DFT results

monoclinic S7 Te1 Zr4 (Cm, No. 8) | r2SCAN+D3(BJ) | ΔH_mix relative to ZrTe2 (P63mc) and ZrS2 (P63mc) 7.988 meV/atom
monoclinic S3 Te5 Zr4 (Cm, No. 8) | vdW-DF-cx (remark: doubtful: it includes the strain energy of another functional's geometry) | ΔH_mix relative to ZrTe2 (P63mc) and ZrS2 (P63mc) 14.12 meV/atom